DFT results

| Compound | Symmetry | Functional | Remark | Average electron effective mass [m_e] |
|---|---|---|---|---|
| Hf₂SnS₄Se₂ | P3̄m1 | rVV10 | - | 0.51 |
| ordered LiSe₀.₇₅S₀.₂₅ | P3m1 | HLE16 | - | 0.46 |
| Ca₃BeN₂O | P4/mmm | GGA-PBEsol | - | 0.35 |
| RbKAuAs | Ama2 | GGA-PBEsol | - | 0.32 |
| ZnGa₂SeS₃ | Cm | GGA-PBEsol | - | 0.18 |
| Ba3Be3As2PH3 | R3 | GGA-PBEsol | - | 1.41 |
| HgZn₃Se₃Te | Pmm2 | GGA-PBEsol | - | 0.04 |
| GaAl₂As₃ | C222₁ | SCAN | doubtful | 0.34 |
| ordered GeSe₀.₅Te₀.₅ | R3m | LDA (VWN) | doubtful: the gap is so narrow that the bands may be inverted | 0.21 |
| Ag₃NO₃S | R3c | r2SCAN+rVV10 | - | 0.64 |
| NaAlSnTeSe₃ | P1 | r²SCAN | - | 0.75 |
| Be₃HgZn₂Te₆ | P3m1 | GGA-PBEsol | - | 0.34 |